Computed values

crystal  space group  case  method  remark  result
fluorinated silica glass (SiOF) at 7 at.% F (simulated as Si₃₆F₈O₆₈)  -  one Ne atom, at one cell's lowest site, centred 3.03 Å from the nearest atom of the undisturbed glass, closest contact Ne to F 3.03 Å, at rest  r2SCAN+rVV10  the glass is a bond-switching model  Bader charge of Ne -0.01 e; largest displacement of an atom of the glass 0.01 Å; strain energy of the glass 0.00 eV
one Zr atom on free-standing monolayer 1H-MoS2 with O in place of one S of the upper face  -  -  r2SCAN+rVV10  not checked against measurements; from below, a trap on the path costs more to leave; assumes that the spin changes freely  barrier to pass through the sheet from where it lands (from above) 3.10 eV; barrier to pass through the sheet from where it lands (from below) 1.83 eV
amorphous In-Ga oxide (In:Ga = 1:1)  -  In atom (bonded to 5 O; 3.36 Å from the defect) at interstitial H (charge -1; as a hydroxyl; nearest metals Ga at 2.5 Å, Ga at 2.5 Å, Ga at 2.5 Å, In at 2.5 Å and Ga at 3.1 Å)  DFT (r2SCAN)  such values missed their lab check, which had only other elements; a learned potential made the glass; metals trap two of the electrons, and in HSE06 such forms are almost never as stable as charge +1; includes a lasting rearrangement of the glass  quadrupole coupling C_Q of ¹¹⁵In 156 MHz; field-gradient asymmetry η 0.88
interstitial O in amorphous In-Zn-O with an In/Zn atomic ratio of 1/2  -  at a site where it rests at charge 0 as a peroxide ion, with O bonded to In at 2.18 Å, In at 2.23 Å, In at 2.32 Å, and O bonded to Zn at 2.02 Å, Zn at 2.05 Å, Zn at 2.27 Å, Fermi level at the conduction band minimum, against ½O2  hybrid DFT (HSE06)  a learned potential made the glass; not checked against measurements, and a related check on crystals missed; a single hole may be bound too weakly; one site in one model; includes a lasting rearrangement of the glass; a lower form of another sort isn't counted  formation energy (charge -1) 0.73 eV
H-passivated Si(001)-(2×1)  -  reaction H* + H* → H2(g) (recombinative desorption; both atoms leave one Si atom) with both atoms from the first of two neighbouring top atoms that aren't dimerised (SiH-H and GeH-H), 2.36 nm² cell  HSE06-D3(BJ)//r2SCAN+rVV10  not checked against measurements; includes a rearrangement after desorption  desorption energy of the gaseous product -0.14 eV
tetragonal zirconia  -  Hf dopant on a Zr site  r2SCAN with HSE06 band edges  the carriers may be the host's own; a charge may not be stable  highest stable charge 2 e
Cu₃Ge (copper germanide)  Pmmn, no. 59  slip on (010) with slip vector [100], between atomic planes 2.08 Å apart, axes b < c < a  DFT (r2SCAN)  not checked against measurements  unstable stacking fault energy (also relaxed sideways) 444 mJ/m²; fraction of the slip at the energy's maximum (also relaxed sideways) 0.38
wurtzite AlN with La on 25% of the cation sites, with the dopants filling adjacent basal planes in turn  -  stress-free, Al36La12N48 cell, uniform polarization reversal through the layered hexagonal structure  HSE06 on r2SCAN+rVV10 geometries  not checked against measurements; the saddle didn't fully converge; the band's highest image may be no saddle  switching barrier 239.7 meV per formula unit